First-principles data

CaAg2SbS4 [No. 119] / r²SCAN / centre of gravity of the occupied S 3p states with respect to the Fermi energy -2.83 eV
AgRuO3 [No. 47] / r²SCAN / real part of the dielectric function at 633 nm -3.1 / Im(ε) at 633 nm 7.3
C8H7O2RbTe [No. 14] / r²SCAN / bandgap (r2SCAN, SOC not included) 1.94 eV
K2PbNiO4 [No. 5] / r2SCAN+U / total magnetic moment per atom 0.25 Bohr magnetons per atom
MgGaAs [No. 63] / r²SCAN / 11 component of the elastic stiffness tensor in Voigt notation 129 GPa / 12 component of the elastic stiffness tensor in Voigt notation 33.0 GPa / 13 component of the elastic stiffness tensor in Voigt notation 19.2 GPa / 22 component of the elastic stiffness tensor in Voigt notation 91.8 GPa / 23 component of the elastic stiffness tensor in Voigt notation 64.3 GPa / 33 component of the elastic stiffness tensor in Voigt notation 120 GPa
ZrRh6Ge3P [No. 187] / r²SCAN / real part of the dielectric function at 633 nm 8.6 / Im(ε) at 633 nm 22
KCu2Br2Cl [No. 63] / r2SCAN with spin–orbit coupling / valence-band spin splitting Δv 0.00 meV / linear spin-splitting coefficient for holes 0.00 eV Å / energy separation of the spin-split conduction bands 0.00 meV / conduction-band spin-splitting coefficient α 0.00 eV Å
Ca8Au2Bi [No. 12] / r²SCAN / number of electrons in occupied 5d states per Au atom 9.8 / centre of gravity of the occupied Au 5d states with respect to the Fermi energy -4.95 eV / number of electrons in occupied 6s states per Bi atom 1.9 / centre of gravity of the occupied Bi 6s states with respect to the Fermi energy -11.04 eV / number of electrons in occupied 6p states per Bi atom 4.9 / centre of gravity of the occupied Bi 6p states with respect to the Fermi energy -2.62 eV